compound  symmetry  theory  result
KBiZnSe3  P21/m  r2SCAN+rVV10  occupied Zn 3d band centre relative to the VBM -6.42 eV; number of 4p electrons per selenium atom in filled states 4.9; occupied Se 4p band centre relative to the VBM -1.85 eV
Cs2CdHfS4  Fddd  r2SCAN+rVV10  occupied S 3p band centre relative to the VBM -1.18 eV
BaSr2PbS4  Imma  r2SCAN+rVV10  occupied S 3p band centre relative to the VBM -1.30 eV
Li3ScPu2Te6  C2/m  r2SCAN+rVV10  occupied Te 5s band centre relative to the VBM -10.66 eV; number of 5p electrons per tellurium atom in filled states 4.7; occupied Te 5p band centre relative to the VBM -2.27 eV
CsCeI4  C2/c  r2SCAN+U  occupied I 5p band centre relative to the VBM -1.48 eV
Ba3Ge4As6  P21/m  r2SCAN+rVV10  occupied As 4s band centre relative to the VBM -10.35 eV; number of 4p electrons per arsenic atom in filled states 4.0; occupied As 4p band centre relative to the VBM -2.36 eV
Tl2HgGeCl6  P-1  r2SCAN+rVV10  occupied Ge 4s band centre relative to the VBM -6.14 eV; number of 4p electrons per germanium atom in filled states 1.5; number of 3p electrons per chlorine atom in filled states 5.5; occupied Cl 3p band centre relative to the VBM -2.94 eV
AsBr5Cl6  P-1  r2SCAN+rVV10  occupied Cl 3p band centre relative to the VBM -2.11 eV
La2TiS5  Pnma  r2SCAN meta-GGA  occupied S 3p band centre relative to the VBM -2.76 eV
BaLa2In2Se7  Pbam  r2SCAN+rVV10  occupied In 5s band centre relative to the VBM -6.03 eV; number of 5p electrons per indium atom in filled states 1.7; number of 4p electrons per selenium atom in filled states 4.7; occupied Se 4p band centre relative to the VBM -2.04 eV
Cs2GeP2  Ibam  r2SCAN+rVV10  occupied P 3p band centre relative to the VBM -1.93 eV
KPb2InBr6  R3  r2SCAN+rVV10  occupied In 5s band centre relative to the VBM -2.10 eV; number of 5p electrons per indium atom in filled states 0.8; number of 4p electrons per bromine atom in filled states 5.5; occupied Br 4p band centre relative to the VBM -2.07 eV
LaZnInS3  Pnma  r2SCAN meta-GGA  occupied In 5s band centre relative to the VBM -2.86 eV; number of 5p electrons per indium atom in filled states 1.0; number of 3p electrons per sulfur atom in filled states 4.8; occupied S 3p band centre relative to the VBM -2.80 eV
BaPr2CoS5  I4/mcm  r2SCAN meta-GGA  occupied S 3p band centre relative to the VBM -2.44 eV
BaIn2Te4  I4/m  r2SCAN+rVV10  occupied Te 5s band centre relative to the VBM -10.21 eV; number of 5p electrons per tellurium atom in filled states 4.6; occupied Te 5p band centre relative to the VBM -1.64 eV
CsRb2BAs2  C2/c  r2SCAN+rVV10  occupied As 4s band centre relative to the VBM -9.49 eV; number of 4p electrons per arsenic atom in filled states 4.2; occupied As 4p band centre relative to the VBM -1.43 eV
Hg2SnS2Br2  P21/c  r2SCAN+rVV10  occupied S 3p band centre relative to the VBM -2.85 eV; number of 4p electrons per bromine atom in filled states 5.5; occupied Br 4p band centre relative to the VBM -2.24 eV
CsCaSbI6  P312  r2SCAN+rVV10  occupied I 5p band centre relative to the VBM -1.29 eV
CsScP2Se7  C2  r2SCAN+rVV10  occupied Se 4p band centre relative to the VBM -1.99 eV
Y3Ag3TiS8  R-3m  r2SCAN meta-GGA  occupied S 3p band centre relative to the VBM -2.73 eV
CsTlPdCl4  Pmmm  r2SCAN+rVV10  occupied Pd 4d band centre relative to the VBM -1.59 eV; number of 3p electrons per chlorine atom in filled states 5.5; occupied Cl 3p band centre relative to the VBM -2.35 eV
BaAg2GeTeSe3  P1  r2SCAN+rVV10  occupied Se 4p band centre relative to the VBM -3.52 eV
Rb2ThI4Br2  C2/m  r2SCAN+rVV10  occupied I 5p band centre relative to the VBM -1.11 eV; number of 4p electrons per bromine atom in filled states 5.4; occupied Br 4p band centre relative to the VBM -1.77 eV
Tl3Tb2HoSe6  C2/m  r2SCAN+rVV10  occupied Se 4p band centre relative to the VBM -2.72 eV